DFT-r2SCAN gives Na₂LiCeF₈ [No. 10] a formation energy of -3.2 eV per atom.